A substitutional Pd impurity at the Al site in zincblende AlSb was studied in r2SCAN+rVV10 (remark: this charge state isn't settled), where its net atomic charge of Pd from Bader analysis, defect charge state +1 equals -0.38 e and its net atomic charge of Pd from Bader analysis, defect charge state -1 equals -0.46 e.

Within r2SCAN, an O vacancy with added F near the interface of monoclinic HfO2(001) on amorphous SiO2 (0.5 Å into the monoclinic HfO2 from interface 2) (remark: one site in one model; a metastable level in HSE06; includes a wider rearrangement of the stack; the same calculation in HSE06 missed its lab check) is found to have a CTL (0/-1) relative to the m-HfO2 VBM of 3.05 eV.

Within PBEsol on HSE06 geometries, a Ti–Zr defect pair (Ti_Hf–Zr_Hf) in ferroelectric orthorhombic HfO2 (charge -2, spin 1, about C1 symmetry, nucleus: Hf with 7 O at 2.06 to 2.23 Å, 3.38 Å from the atom with the most spin) (remark: hardly checked against measurements for such a metal; the electron may be partly the host's own; the isotropic part lacks core polarization) is found to have a ¹⁷⁷Hf Fermi contact hyperfine interaction of 4.44 MHz and a ¹⁷⁷Hf anisotropic hyperfine parameter b (A∥ = a + 2b) of -0.28 MHz.

Within HSE06, a missing Ga atom in zincblende GaP (net spin moment: 1 μB for charge -2, 0 μB for charge -3) (remark: such barriers missed their lab check, and real ones can be far lower) is found to have a Marcus barrier for electron capture in charge state -2 of 0.77 eV and a Marcus barrier height for hole trapping at the defect with charge -3 of 0.74 eV.

BN in the cubic F-43m structure with 3.12% of the B atoms replaced by Ge (2.7×10²¹ cm⁻³) (neutral dopants arranged periodically, fixed undoped r2SCAN cell, without spin-orbit interaction) was studied in r2SCAN (remark: not checked against measurements), where its Fermi level relative to the conduction band minimum of the undoped host at the same electron concentration with a jellium background equals 0.743 eV.

Within HSE06, a substitutional Hg dopant in cubic diamond (C) (charge -1, spin 1/2, about C3v symmetry, nucleus: C with 3 C at 1.48 to 1.51 Å and 1 Hg at 1.92 Å, 3.12 Å from the atom with the most spin, mean of 3 alike) is found to have a ¹³C isotropic hyperfine parameter a_iso of 3.14 MHz, a ¹³C anisotropic hyperfine parameter b (A∥ = a + 2b) of 6.02 MHz, a net unpaired spin inside the atomic Voronoi polyhedron of 0.046 electrons, a s-orbital spin population in the atom's PAW sphere of 0.002 electrons and an integrated p spin density inside the atomic PAW sphere of 0.030 electrons.

Within r2SCAN, an O atom (bonded to 2 In and 1 Ga; 2.74 Å from the defect) at an O vacancy holding one H (charge -1; as H on metal; the missing O was bonded to 2 In and 2 Ga; nearest metals Ga at 1.7 Å, Ga at 1.9 Å, In at 2.9 Å, In at 3.4 Å and In at 3.4 Å) in non-crystalline In–Ga–Zn oxide with [In]:[Ga]:[Zn] = 3:2:1 (remark: not checked against measurements; a learned potential made the glass; it may ionize in a larger cell; metals trap two of the electrons, and in HSE06 such forms are almost never as stable as charge +1; includes a lasting rearrangement of the glass; without the cell's charged background, about 0.2 eV higher per unit of positive charge; with the core hole its sign may differ) is found to have a ΔEB(O 1s, initial state) with respect to the pristine-film O average of 0.32 eV and a ΔEB(O 1s, initial state) with respect to the same site in the defect-free cell of 0.28 eV.

the aqueous conversion of [Sr(C2O4)(OH)(H2O)5]⁻ (distorted dodecahedral, singlet, ligand bound by 2 carboxyl O) to [Sr(C2O4)(OH)(H2O)4]⁻ (capped trigonal prismatic, singlet, ligand bound by 2 carboxyl O) (balanced by liquid water; ligand, in any protonation state: oxalate) was studied in PBE0-D3(BJ)/SMD//B3LYP-D4 with no outer waters (remark: not checked against measurements), where its standard Gibbs energy change (ΔG°, 25 °C) equals -3.7 kJ/mol.

wurtzite ZnO with S on 4.17% of the anion sites (stress-free, Zn48O46S2 cell, lowest unconstrained path found for polarization reversal in 48 formula units) was studied in PBEsol (remark: not checked against measurements), where its energy barrier to polarisation reversal, ΔEb equals 56.2 meV per formula unit.

loss of the cyclic CH2CH2CHCHCH2CHCHCH ligand from adsorbed Rh(cyclo-CH2CH2CHCHCH2CHCHCH) to the Rh(100) surface, leaving Rh* was studied in rev-vdW-DF2 (remark: this method missed its lab check; DFT didn't follow the whole path), where its reaction barrier measured from the adsorbed reactant equals 0.99 eV.

Within ωB97X-D3(BJ), the ligand redistribution WOF4(g) + SiH(CH3)3(g) → WH(O)F3(g) + SiF(CH3)3(g) is found to have a W–H internuclear separation for the new bond in the first-listed product of 1.71 Å, a BO_Mayer(W–H) of the new bond in product 1 of 0.94, a Hirshfeld charge of W in the first product of 0.90 e, a length of the newly formed Si–F bond in the second product of 1.62 Å, a Mayer bond order (MBO) of the newly formed Si–F bond in the second product of 1.07 and a Hirshfeld charge at the Si center of the second product of 0.45 e.

Within r2SCAN+rVV10//rev-vdW-DF2, the reaction Hf(MeCp)2(NH)* → Hf(MeCp)(NH)* + (MeCp)* on Hf/N-terminated HfN(100) (remark: the same calculation in rev-vdW-DF2 missed its lab check; an adsorbate's ring lies on the surface, and has nearly left its metal) is found to have a reaction barrier measured from the adsorbed reactant of 0.28 eV.

Within ωB97X-D3(BJ), the pre-abstraction complex for AlH(CH3)2 + O → AlH(CH2)(CH3) + OH (gas phase) (spin triplet) is found to have a d(C–H) for the bond broken by the reaction of 1.09 Å, a MBO(C–H) for the bond broken during the reaction of 0.95, a separation of the oxygen and hydrogen atoms between which the reaction forms a bond of 3.10 Å and a MBO(O–H) for the bond formed during the reaction of 0.00.

Within PBEsol on HSE06 geometries, a defect pair of a substitutional vanadium impurity at the Si site and a missing C atom in 4H-SiC (4H polytype, charge +1, spin 1, on the hexagonal site of C and the hexagonal site of Si, about C3v symmetry, nucleus: Si with 4 C at 1.88 to 1.89 Å, 3.28 Å from the atom with the most spin, mean of 3 alike) is found to have a net unpaired spin inside the atomic Voronoi polyhedron of 0.005 electrons.

Within r2SCAN molecular dynamics, one impact of a neutral 50 eV Ar atom on bare Si(100), with buckled dimers (p(2×2)) (incident along the normal, on a line that passes 1.31 Å from Si 0.7 Å below the top and 0.90 Å from Si 1.4 Å below the top, slab at 0 K, depths below the host's highest atom, negative above it) (remark: one trajectory, not a mean) is found to have a slab kinetic energy at 0.8 fs of 0.00 eV, a slab kinetic energy at 5 fs of 0.00 eV, a slab kinetic energy at 9.2 fs of 0.00 eV, a slab kinetic energy at 13.5 fs of 0.04 eV, a slab kinetic energy at 17.9 fs of 0.76 eV and a slab kinetic energy at 23.2 fs of 9.57 eV.

CO on rutile GeO2(110) with a fluorinated surface of 5.6 terminal and 5.6 bridging F per nm² (intact molecule, surface coverage 0.93 nm^-2) was studied in RPBE-D3//r2SCAN+rVV10 (remark: not checked against measurements; depends on the slab's thickness), where its adsorption energy E_ads (negative = exothermic) equals -0.14 eV.